First-principles data

| crystal | system | functional | result |
|---|---|---|---|
| solid Cd(tmeda)(C8H4F3O2S)2 (C8H4F3O2S has SMILES O=C(C=C([O-])C(F)(F)F)c1cccs1) | molecular crystal, space group P21/c, 4 formula units per primitive cell | rev-vdW-DF2 | mean Cd-O bond length 2.297 Å; mean Cd-N bond length 2.418 Å; min. intermol. O-H dist. 2.17 Å; min. intermol. C-H dist. 2.65 Å; min. intermol. S-F dist. 3.17 Å; min. intermol. Cd-C dist. 4.33 Å |
| solid Cd(C8H18O4)(hfac)2 (C8H18O4 has SMILES COCCOCCOCCOC) | molecular crystal, space group Pna21, 4 formula units per primitive cell | rev-vdW-DF2 | mean Cd-O bond length 2.377 Å; min. intermol. F-H dist. 2.45 Å; closest approach of hydrogen atoms in different molecules 2.24 Å; closest approach of fluorine atoms in different molecules 2.78 Å |